Computed values

With DFT (PBEsol), we obtain for Ba2SrHg3 (P-3m1, trigonal) a ρ_0λ along c of 16.19 10⁻¹⁶ Ω m² and a formation energy referenced to the Pm-3m phases of SrHg and BaHg of 3.442 meV atom⁻¹.

With DFT (PBEsol), we obtain for α-MoSi2 a ρ_0λ along c of 42.17 10⁻¹⁶ Ω m².

With DFT (PBEsol), we obtain for body-centered tetragonal In a ρ_0λ along c of 7.182 10⁻¹⁶ Ω m².

Calculations on LiCa (P4/mmm, tetragonal) with AM05 yield a ρ_0λ along c of 11.16 10⁻¹⁶ Ω m².

With DFT (PBE), we obtain for TaC (I4/mmm) a ρ_0λ along c of 7.102 10⁻¹⁶ Ω m².

With DFT (PBEsol), we obtain for IrPd (P4/mmm, tetragonal) a ρ_0λ along c of 4.694 10⁻¹⁶ Ω m² and a mixing energy relative to Pd and Ir in the Fm-3m structure of 170.9 meV atom⁻¹.

With DFT (PBEsol), we obtain for TiRu (R-3m, rhombohedral) a ρ_0λ along c of 14.55 10⁻¹⁶ Ω m².

Calculations on AgPt (P4/mmm, tetragonal) with DFT (PBE) yield a ρ_0λ along c of 16.69 10⁻¹⁶ Ω m².